Relaxed structures from a DFT study of Cr at the coincidence interface of Ru(0001) with β-Si3N4(0001)

They can include metastable forms and reference structures, such as a clean host or a free molecule. Learned potentials proposed many of the starting structures, and made any amorphous part.

A slab (CrN96Ru150Si72, net moment 4 μB), relaxed in r2SCAN with the first 67 atoms held:
319
Lattice="13.5215 0 0 -6.7608 11.71 0 0 0 35.77" pbc="T T F"
N 11.282 1.07 15.294
N 2.063 1.39 15.295
N 6.953 1.432 15.294
N 4.525 4.998 15.295
N 0.169 5.326 15.295
N 8.827 5.316 15.28
N -2.257 8.893 15.28
N 2.044 9.211 15.294
N 6.948 9.215 15.28
Si 5.221 1.648 15.429
Si -1.186 2.462 15.429
Si 9.543 3.704 15.356
Si -1.563 5.524 15.421
Si 5.563 6.399 15.421
Si 2.723 7.604 15.429
Si 5.194 9.401 15.356
Si -1.219 10.318 15.356
Si -4.003 11.5 15.421
N 4.496 0.027 15.486
N -2.228 3.9 15.486
N 4.488 7.787 15.486
N 9.013 0.001 16.692
Si 10.805 0.17 16.692
Si 7.971 1.469 16.692
N 8.974 2.833 16.679
N 2.252 3.904 16.69
Si 8.375 6.158 16.708
N -4.508 7.808 16.66
Si -2.761 8.08 16.708
Si 7.904 9.185 16.708
Si 1.502 10.075 16.692
N -0.181 10.261 16.679
N 4.724 10.329 16.679
Si 1.597 2.174 16.758
N -0.166 2.264 16.848
N 4.882 2.631 16.848
Si 4.079 4.202 16.758
Si 1.082 5.337 16.758
N 2.041 6.818 16.848
N -2.109 6.414 16.856
N 6.606 6.427 16.856
N -4.501 10.583 16.856
Ru -3.128 5.488 18.645
Ru 6.313 7.772 18.645
Ru -3.189 10.163 18.645
Ru 2.24 0.791 18.666
Ru -0.457 0.888 18.69
Ru 6.22 3.066 18.69
Ru 9.002 3.11 18.708
Ru 4.955 5.45 18.666
Ru 7.588 5.405 18.734
Ru -0.438 5.472 18.666
Ru -1.716 7.775 18.734
Ru 0.995 7.76 18.69
Ru -0.434 10.147 18.708
Ru -5.877 10.243 18.734
Ru 4.95 10.166 18.708
Ru 4.944 0.763 18.763
Ru 3.578 3.05 18.85
Ru -1.814 3.144 18.763
Ru 0.849 3.183 18.85
Ru 2.329 5.48 18.85
Ru -4.508 7.808 18.815
Ru 3.627 7.806 18.763
Ru 7.614 0.785 18.866
Ru 10.392 0.82 18.866
Ru 2.272 10.108 18.866
Cr 6.865 4.059 6.32
N 11.246 3.921 6.502
N 4.518 7.741 6.508
N -2.231 11.708 6.51
N 11.242 1.087 6.69
N 2.083 1.435 6.693
N 6.917 1.762 6.728
N 0.209 5.315 6.711
Si 5.631 6.264 6.664
N -2.26 8.85 6.684
N 2.044 9.195 6.708
N 6.962 9.231 6.694
Si 9.491 3.8 6.797
N 4.888 4.733 6.772
N 8.596 5.194 6.764
Si 2.814 0.033 6.945
Si 12.071 2.436 6.938
Si 5.374 9.197 6.928
Si -1.441 10.2 6.937
Si 5.334 1.466 6.994
Si -1.374 5.338 6.954
Si 2.858 7.831 6.96
N 8.979 0.009 8.022
Si 10.753 0.184 8.025
Si 1.555 2.304 8.04
N 2.284 3.916 8.04
Si -2.758 7.983 8.044
Si 7.966 9.218 8.035
Si 1.544 10.087 8.037
Si 7.977 1.457 8.073
N -0.227 2.52 8.137
Si 4.043 4.073 8.089
Si 1.227 5.328 8.052
Si 8.274 6.212 8.099
N -2.088 6.327 8.147
N -4.499 7.8 8.05
N 4.68 10.237 8.12
N -0.239 10.359 8.13
N -4.456 10.647 8.146
N 4.625 2.387 8.225
N 9.085 2.823 8.18
N 6.541 6.465 8.192
N 2.333 6.724 8.155
N 11.294 0.993 9.552
N 1.976 1.428 9.566
N 6.988 1.466 9.572
Si -1.213 2.44 9.612
Si 9.512 3.735 9.604
N -2.236 3.895 9.554
N 4.535 4.915 9.58
N 8.767 5.332 9.578
N 0.25 5.379 9.569
Si -1.51 5.517 9.62
Si 5.542 6.377 9.591
Si 2.74 7.634 9.621
N 4.501 7.824 9.564
N -2.217 8.799 9.555
N 1.972 9.23 9.562
N 7.006 9.292 9.558
Si 5.243 9.437 9.596
Si -1.222 10.252 9.61
Si -4.041 11.537 9.62
N -2.263 11.691 9.571
Si 5.227 1.597 9.666
N 9.013 0.001 11.003
Si 10.771 0.185 10.997
Si 7.979 1.431 11.008
Si 1.534 2.29 11.008
N -0.228 2.459 11.043
N 9.013 2.869 11.029
N 2.252 3.903 11.012
Si 4.007 4.096 11.017
Si 1.217 5.334 11.01
Si 8.287 6.195 11.005
N -2.019 6.373 11.043
N 6.527 6.373 11.045
N 2.25 6.771 11.049
N -4.509 7.807 10.998
Si -2.754 7.984 10.996
Si 7.973 9.234 10.995
Si 1.535 10.096 11
N -0.229 10.275 11.025
N 4.737 10.284 11.023
N -4.516 10.675 11.047
N 4.73 2.473 11.071
N 11.287 1.032 12.444
N 8.77 5.327 12.445
N -2.239 8.837 12.436
N 2.007 9.226 12.447
N 6.984 9.258 12.439
N 4.504 0.002 12.501
N 2.01 1.422 12.455
N 6.984 1.456 12.451
Si 5.223 1.618 12.515
Si -1.213 2.474 12.496
Si 9.511 3.72 12.468
N -2.251 3.906 12.496
N 4.521 4.938 12.461
N 0.225 5.354 12.456
Si -1.534 5.518 12.496
Si 5.547 6.379 12.492
Si 2.748 7.619 12.5
N 4.505 7.805 12.5
Si 5.222 9.419 12.463
Si -1.218 10.282 12.468
Si -4.014 11.526 12.497
N 9.014 0.001 13.912
Si 10.777 0.182 13.879
Si 7.978 1.437 13.884
Si 1.537 2.286 13.893
N -0.22 2.463 13.94
N 4.735 2.486 13.949
N 9.02 2.867 13.895
N 2.252 3.904 13.92
Si 4.009 4.096 13.896
Si 1.209 5.333 13.894
Si 8.294 6.196 13.874
N -2.03 6.381 13.938
N 6.538 6.376 13.94
N 2.239 6.766 13.943
N -4.509 7.808 13.894
Si -2.754 7.992 13.872
Si 7.974 9.235 13.871
Si 1.529 10.093 13.881
N -0.232 10.281 13.893
N 4.733 10.274 13.892
N -4.512 10.667 13.939
Ru 0.914 1.538 20.808
Ru 3.59 1.502 20.829
Ru 6.286 1.565 20.815
Ru 11.733 1.576 20.816
Ru -0.495 3.942 20.829
Ru 4.968 3.925 20.808
Ru 7.649 3.887 20.795
Ru 10.34 3.92 20.769
Ru 0.873 6.242 20.806
Ru 9.008 6.202 20.791
Ru 3.66 6.261 20.828
Ru -3.118 8.603 20.791
Ru -0.434 8.584 20.795
Ru 2.259 8.562 20.817
Ru 4.985 8.6 20.769
Ru 7.627 8.61 20.791
Ru -1.807 10.896 20.767
Ru 6.304 10.945 20.794
Ru 8.99 1.58 20.888
Ru 2.252 3.902 20.854
Ru -1.828 6.235 20.871
Ru 6.312 6.271 20.871
Ru -4.489 10.912 20.87
Ru 0.894 10.898 20.888
Ru 3.634 10.936 20.889
Ru 2.248 0.774 22.945
Ru 0.883 3.118 22.949
Ru 3.617 3.111 22.948
Ru -0.456 5.471 22.944
Ru 2.256 5.483 22.948
Ru 4.964 5.465 22.944
Ru 7.664 5.461 22.939
Ru 10.348 5.46 22.947
Ru -1.802 7.811 22.94
Ru 6.311 7.824 22.947
Ru -3.144 10.14 22.947
Ru 7.656 10.149 22.94
Ru 4.962 0.764 22.965
Ru 7.645 0.776 22.958
Ru 10.369 0.796 22.958
Ru 13.065 0.784 22.954
Ru 6.306 3.118 22.953
Ru 9.012 3.144 22.954
Ru 11.701 3.128 22.964
Ru 0.906 7.809 22.953
Ru 3.616 7.819 22.965
Ru 9.013 7.807 22.959
Ru -0.471 10.138 22.954
Ru 2.265 10.14 22.957
Ru 4.976 10.14 22.955
Ru 0.903 1.561 25.111
Ru 3.601 1.559 25.109
Ru 6.306 1.563 25.115
Ru 9.011 1.56 25.114
Ru 11.722 1.56 25.116
Ru -0.451 3.904 25.109
Ru 2.252 3.901 25.088
Ru 4.954 3.903 25.111
Ru 7.659 3.904 25.107
Ru 10.361 3.905 25.112
Ru -1.807 6.244 25.115
Ru 0.899 6.24 25.111
Ru 3.606 6.24 25.11
Ru 6.31 6.246 25.114
Ru 9.01 6.243 25.103
Ru -3.155 8.584 25.102
Ru -0.453 8.583 25.107
Ru 2.25 8.58 25.114
Ru 4.961 8.587 25.113
Ru 7.661 8.587 25.102
Ru -4.507 10.924 25.116
Ru -1.806 10.922 25.113
Ru 0.901 10.925 25.115
Ru 3.605 10.928 25.116
Ru 6.311 10.928 25.109
Ru -0.449 0.778 27.248
Ru 2.252 0.778 27.237
Ru 4.955 0.776 27.25
Ru 7.661 0.777 27.24
Ru 10.365 0.777 27.241
Ru 0.9 3.12 27.241
Ru 3.604 3.118 27.241
Ru 6.307 3.121 27.248
Ru 9.011 3.121 27.241
Ru -0.453 5.46 27.237
Ru 2.253 5.461 27.24
Ru 4.956 5.461 27.236
Ru 7.662 5.463 27.239
Ru 10.362 5.463 27.242
Ru -1.807 7.804 27.24
Ru 0.898 7.801 27.249
Ru 6.311 7.804 27.242
Ru -3.157 10.142 27.242
Ru -0.452 10.143 27.241
Ru 2.252 10.145 27.242
Ru 4.958 10.146 27.241
Ru 7.661 10.143 27.24
Ru 11.716 3.121 27.251
Ru 3.606 7.803 27.251
Ru 9.013 7.803 27.253
Ru 0.899 1.562 29.289
Ru 3.605 1.556 29.288
Ru 6.309 1.56 29.288
Ru 9.012 1.557 29.288
Ru 11.718 1.556 29.288
Ru -0.453 3.899 29.288
Ru 2.253 3.899 29.281
Ru 4.953 3.897 29.288
Ru 7.662 3.9 29.287
Ru 10.363 3.902 29.288
Ru -1.804 6.241 29.293
Ru 0.903 6.24 29.288
Ru 3.604 6.242 29.288
Ru 6.307 6.241 29.293
Ru 9.012 6.241 29.29
Ru -3.156 8.583 29.29
Ru -0.454 8.584 29.288
Ru 2.25 8.581 29.288
Ru 4.96 8.585 29.288
Ru 7.66 8.583 29.29
Ru -4.509 10.927 29.294
Ru -1.806 10.923 29.288
Ru 0.901 10.926 29.288
Ru 3.603 10.927 29.289
Ru 6.31 10.923 29.287

A slab (CrN96Ru150Si72, net moment 3.9 μB), relaxed in r2SCAN with the first 67 atoms held:
319
Lattice="13.5215 0 0 -6.7608 11.71 0 0 0 35.77" pbc="T T F"
N 11.282 1.07 15.294
N 2.063 1.39 15.295
N 6.953 1.432 15.294
N 4.525 4.998 15.295
N 0.169 5.326 15.295
N 8.827 5.316 15.28
N -2.257 8.893 15.28
N 2.044 9.211 15.294
N 6.948 9.215 15.28
Si 5.221 1.648 15.429
Si -1.186 2.462 15.429
Si 9.543 3.704 15.356
Si -1.563 5.524 15.421
Si 5.563 6.399 15.421
Si 2.723 7.604 15.429
Si 5.194 9.401 15.356
Si -1.219 10.318 15.356
Si -4.003 11.5 15.421
N 4.496 0.027 15.486
N -2.228 3.9 15.486
N 4.488 7.787 15.486
N 9.013 0.001 16.692
Si 10.805 0.17 16.692
Si 7.971 1.469 16.692
N 8.974 2.833 16.679
N 2.252 3.904 16.69
Si 8.375 6.158 16.708
N -4.508 7.808 16.66
Si -2.761 8.08 16.708
Si 7.904 9.185 16.708
Si 1.502 10.075 16.692
N -0.181 10.261 16.679
N 4.724 10.329 16.679
Si 1.597 2.174 16.758
N -0.166 2.264 16.848
N 4.882 2.631 16.848
Si 4.079 4.202 16.758
Si 1.082 5.337 16.758
N 2.041 6.818 16.848
N -2.109 6.414 16.856
N 6.606 6.427 16.856
N -4.501 10.583 16.856
Ru -3.128 5.488 18.645
Ru 6.313 7.772 18.645
Ru -3.189 10.163 18.645
Ru 2.24 0.791 18.666
Ru -0.457 0.888 18.69
Ru 6.22 3.066 18.69
Ru 9.002 3.11 18.708
Ru 4.955 5.45 18.666
Ru 7.588 5.405 18.734
Ru -0.438 5.472 18.666
Ru -1.716 7.775 18.734
Ru 0.995 7.76 18.69
Ru -0.434 10.147 18.708
Ru -5.877 10.243 18.734
Ru 4.95 10.166 18.708
Ru 4.944 0.763 18.763
Ru 3.578 3.05 18.85
Ru -1.814 3.144 18.763
Ru 0.849 3.183 18.85
Ru 2.329 5.48 18.85
Ru -4.508 7.808 18.815
Ru 3.627 7.806 18.763
Ru 7.614 0.785 18.866
Ru 10.392 0.82 18.866
Ru 2.272 10.108 18.866
Cr 3.338 10.957 5.934
N 4.483 0.005 6.497
N 11.237 3.865 6.495
N 4.525 7.814 6.495
Si 5.308 9.566 6.594
N 11.2 0.988 6.694
N 2.035 1.439 6.696
N 6.959 1.401 6.694
N 4.513 4.973 6.719
N 0.185 5.287 6.694
N 8.801 5.349 6.689
N -2.269 8.861 6.686
N 2.157 9.339 6.675
N 6.934 9.312 6.691
Si 2.772 0.035 6.939
Si 5.369 1.448 6.945
Si 12.037 2.371 6.93
Si 9.54 3.955 6.934
Si -1.395 5.326 6.945
Si 2.885 7.871 6.916
Si -1.472 10.224 6.934
Si 5.302 6.357 6.953
N 9.019 0.014 8.023
Si 1.527 2.3 8.047
Si 1.206 5.344 8.034
Si 8.279 6.219 8.043
Si -2.786 7.993 8.036
Si 7.92 9.233 8.009
Si 7.954 1.449 8.052
N -0.28 2.475 8.136
N 9.05 2.852 8.142
N 2.236 3.916 8.074
Si 3.998 4.103 8.052
N -2.08 6.339 8.139
N 2.24 6.82 8.111
N 8.996 7.816 8.055
Si 1.522 10.108 8.086
N -0.241 10.314 8.129
Si 10.808 0.176 8.193
N 4.69 2.441 8.154
N 6.519 6.426 8.159
N 4.717 10.296 8.199
N -4.466 10.654 8.154
N -2.261 3.922 9.547
N -2.256 11.709 9.547
N 11.28 1.053 9.622
N 1.972 1.435 9.568
N 7.002 1.473 9.566
Si 5.236 1.622 9.623
Si -1.222 2.488 9.637
Si 9.483 3.752 9.611
N 4.52 4.911 9.576
N 8.734 5.338 9.558
N 0.24 5.385 9.562
Si -1.516 5.543 9.615
Si 5.533 6.362 9.617
Si 2.73 7.64 9.61
N 4.489 7.803 9.553
N -2.232 8.804 9.555
N 1.968 9.24 9.562
N 7.003 9.267 9.563
Si 5.254 9.425 9.573
Si -1.233 10.251 9.608
Si -4.041 11.539 9.612
N 9.015 0.002 10.999
Si 10.777 0.173 11.039
Si 7.976 1.435 11.007
Si 1.537 2.297 11.012
N 4.733 2.474 11.047
N 9.007 2.873 11.025
N 2.249 3.909 11.019
Si 4.004 4.093 11.012
Si 1.211 5.335 11.005
Si 8.287 6.202 10.997
N -2.024 6.382 11.044
N 6.526 6.37 11.046
N 2.239 6.777 11.036
N 9.012 7.808 11.003
Si -2.762 7.992 10.997
Si 7.971 9.235 10.988
Si 1.528 10.1 11.011
N -0.233 10.276 11.023
N 4.74 10.275 11.029
N -4.513 10.677 11.043
N -0.227 2.486 11.051
N 6.984 1.456 12.447
N 8.768 5.329 12.438
N -2.241 8.84 12.438
N 2.004 9.226 12.445
N 6.988 9.256 12.439
N 4.501 0.004 12.492
N 11.291 1.033 12.464
N 2.008 1.424 12.454
Si 5.22 1.62 12.5
Si -1.212 2.481 12.506
Si 9.509 3.725 12.469
N -2.254 3.909 12.492
N 4.521 4.936 12.457
N 0.222 5.358 12.453
Si -1.536 5.524 12.494
Si 5.544 6.378 12.496
Si 2.747 7.618 12.494
N 4.504 7.803 12.496
Si 5.226 9.418 12.463
Si -1.222 10.285 12.468
Si -4.017 11.526 12.493
N 9.013 0 13.909
Si 10.778 0.177 13.891
Si 7.975 1.437 13.883
Si 1.539 2.288 13.895
N -0.218 2.467 13.943
N 4.735 2.485 13.941
N 9.018 2.868 13.892
N 2.252 3.905 13.919
Si 4.01 4.096 13.895
Si 1.207 5.333 13.893
Si 8.295 6.197 13.873
N -2.031 6.382 13.937
N 6.538 6.375 13.938
N 2.238 6.767 13.938
N -4.508 7.808 13.894
Si -2.755 7.994 13.873
Si 7.974 9.235 13.871
Si 1.527 10.092 13.883
N -0.233 10.283 13.891
N 4.732 10.27 13.894
N -4.511 10.668 13.937
Ru 0.914 1.538 20.808
Ru 3.59 1.502 20.829
Ru 6.286 1.565 20.815
Ru 11.734 1.575 20.816
Ru -0.495 3.942 20.829
Ru 4.968 3.925 20.808
Ru 7.649 3.887 20.795
Ru 10.34 3.919 20.768
Ru 0.873 6.241 20.806
Ru 9.008 6.202 20.79
Ru 3.661 6.26 20.828
Ru -3.118 8.602 20.791
Ru -0.434 8.583 20.795
Ru 2.259 8.562 20.817
Ru 4.985 8.599 20.769
Ru 7.627 8.61 20.791
Ru -1.807 10.896 20.767
Ru 6.304 10.945 20.794
Ru 8.991 1.58 20.888
Ru 2.252 3.901 20.854
Ru -1.828 6.234 20.871
Ru 6.312 6.27 20.871
Ru -4.489 10.912 20.87
Ru 0.894 10.897 20.888
Ru 3.634 10.936 20.889
Ru 2.248 0.773 22.945
Ru 0.883 3.117 22.949
Ru 3.617 3.11 22.948
Ru -0.456 5.471 22.944
Ru 2.256 5.482 22.948
Ru 4.964 5.465 22.944
Ru 7.664 5.46 22.939
Ru 10.348 5.459 22.947
Ru -1.802 7.811 22.94
Ru 6.312 7.824 22.947
Ru -3.144 10.139 22.947
Ru 7.656 10.149 22.94
Ru 4.962 0.764 22.965
Ru 7.645 0.776 22.958
Ru 10.369 0.795 22.958
Ru 13.065 0.783 22.954
Ru 6.306 3.117 22.953
Ru 9.012 3.144 22.954
Ru 11.701 3.127 22.964
Ru 0.906 7.808 22.953
Ru 3.616 7.818 22.965
Ru 9.013 7.806 22.959
Ru -0.471 10.137 22.954
Ru 2.265 10.14 22.957
Ru 4.976 10.139 22.955
Ru 0.903 1.56 25.111
Ru 3.601 1.558 25.109
Ru 6.306 1.562 25.114
Ru 9.012 1.56 25.114
Ru 11.722 1.559 25.115
Ru -0.45 3.903 25.109
Ru 2.252 3.901 25.088
Ru 4.954 3.902 25.111
Ru 7.659 3.903 25.107
Ru 10.362 3.905 25.112
Ru -1.807 6.243 25.115
Ru 0.899 6.239 25.111
Ru 3.606 6.239 25.11
Ru 6.31 6.245 25.114
Ru 9.011 6.242 25.103
Ru -3.155 8.583 25.102
Ru -0.453 8.582 25.107
Ru 2.251 8.579 25.114
Ru 4.961 8.586 25.113
Ru 7.661 8.586 25.102
Ru -4.507 10.923 25.116
Ru -1.806 10.921 25.113
Ru 0.901 10.924 25.115
Ru 3.605 10.927 25.116
Ru 6.312 10.927 25.109
Ru -0.449 0.777 27.248
Ru 2.253 0.777 27.237
Ru 4.955 0.775 27.25
Ru 7.661 0.776 27.24
Ru 10.365 0.776 27.241
Ru 0.9 3.119 27.241
Ru 3.604 3.117 27.241
Ru 6.307 3.12 27.248
Ru 9.011 3.12 27.241
Ru -0.452 5.459 27.237
Ru 2.253 5.46 27.24
Ru 4.956 5.46 27.236
Ru 7.662 5.462 27.239
Ru 10.363 5.462 27.242
Ru -1.806 7.803 27.24
Ru 0.898 7.8 27.249
Ru 6.311 7.803 27.242
Ru -3.157 10.141 27.242
Ru -0.452 10.142 27.241
Ru 2.252 10.143 27.242
Ru 4.958 10.145 27.241
Ru 7.661 10.142 27.24
Ru 11.717 3.12 27.251
Ru 3.606 7.801 27.251
Ru 9.013 7.802 27.253
Ru 0.899 1.56 29.289
Ru 3.605 1.555 29.288
Ru 6.31 1.558 29.288
Ru 9.012 1.556 29.288
Ru 11.719 1.555 29.288
Ru -0.453 3.898 29.288
Ru 2.253 3.898 29.281
Ru 4.953 3.896 29.288
Ru 7.662 3.899 29.287
Ru 10.364 3.9 29.288
Ru -1.803 6.24 29.293
Ru 0.904 6.239 29.288
Ru 3.605 6.241 29.288
Ru 6.307 6.24 29.293
Ru 9.012 6.24 29.29
Ru -3.156 8.582 29.29
Ru -0.454 8.583 29.288
Ru 2.25 8.58 29.288
Ru 4.96 8.583 29.288
Ru 7.661 8.582 29.29
Ru -4.509 10.926 29.294
Ru -1.805 10.922 29.288
Ru 0.901 10.925 29.288
Ru 3.603 10.925 29.289
Ru 6.31 10.922 29.287
